Q: What does PET-MAD-S 1.6 (machine-learned potential) give for Rb2VSeCl5 [I4mm]?
A: The bulk modulus K is 17 GPa.

Q: What does r2SCAN+rVV10 give for CoFeF6 [R-3, rhombohedral]?
A: The E_form is -2.4 eV/atom.

Task: estimate the SOGGA result for PdWV6 [Pmmm, orthorhombic].
Answer: DOS within ~0.4 eV of EF 0.894 states/eV per atom

Task: estimate the DFT (LDA) result for Ag2CaGe2 [I4/mmm, tetragonal] (ε_biax = +4.5% in the (001) plane, all other strains zero).
Answer: DOS within ~0.2 eV of EF 0.324 states/eV per atom

Q: What does hybrid DFT (HSE06) give for NbCr3Al2C2 [P3m1] (-3% biaxial strain in the (0001) plane)?
A: The atomic volume is 11 A^3/atom.

Task: estimate the DFT-PBEsol result for Cu3Pt2Co [Pmmm, orthorhombic] (ε_biax = +1.5% in the (001) plane, all other strains zero).
Answer: net magnetization 0.4 μB per atom

Task: estimate the DFT-PBEsol result for NiSeO3 [Pnma] (remark: not the ground state).
Answer: net magnetization 0.4 μB per atom

In the lab, unstrained Ni (fcc, Fm-3m) shows a saturation moment per atom of 0.604 μB.
Q: What does DFT (LDA) give for Ni [Fm-3m, cubic] ([111] axis strained uniaxially by +0.75%)?
A: The net magnetization is 0.6 μB per atom.

Task: estimate the DFT (r2SCAN) result for Hg2Pb3S4Se [I-4m2, tetragonal].
Answer: E_form -0.3 eV/atom

Q: What does PET-OMAD-S (machine-learned potential) give for Mo15Ti [Pm-3m, cubic]?
A: The atomic volume is 15 A^3/atom.

Task: estimate the optB88-vdW result for Hf2ZrNbS8 [P3m1] (-0.8% uniaxial strain along [1-100]).
Answer: DOS within ~0.4 eV of EF 0.235 states/eV per atom

Task: estimate the DFT (r2SCAN) result for an ultrathin sheet of WNbTe4.
Answer: DOS within ~0.2 eV of EF 0.599 states/eV per atom

Task: estimate the BEEF-vdW result for CaSi4O4 [I4_1/amd, tetragonal].
Answer: atomic volume 22 A^3/atom

Task: estimate the r2SCAN+rVV10 result for Pd3NiZr4P4 [Fmm2, orthorhombic].
Answer: E_form -0.6 eV/atom

Task: estimate the PET-OMat-S (machine-learned potential) result for Co5Ni3 [Cmmm] (+2.25% uniaxial strain along [100], other dimensions held).
Answer: E(ε) − E(0) 4.181 meV/atom and applied uniaxial stress (σ > 0 for tension) 5.474 GPa

Q: What does Stillinger-Weber (force field) give for Zn2HgS2Te [I-4m2] (at 1.5 GPa)?
A: The atomic volume is 24 A^3/atom.